DFT results

Within r2SCAN+rVV10, the 180° DW parallel to (10-10) in R3c LiNbO3 (ferroelectric X wall, ε_1 = ε_2 = +2% (axis 3 polar)) (remark: not checked against measurements; the cell's two walls differ) is found to have a σ_DW of 185.4 mJ/m², a domain-wall motion barrier per unit wall area of 18.4 mJ/m² and an activationless field for motion of the whole domain wall at 0 K of 2.1 MV/cm. the 180° domain boundary on (11-20) in wurtzite Al0.917Yb0.083N (armchair 180° wall, one random site decoration, 240 sites) was studied in r2SCAN+rVV10 (remark: not checked against measurements), where its σ_DW equals 257 mJ/m² and its mean areal energy barrier for flat-wall motion over one step equals 277 mJ/m².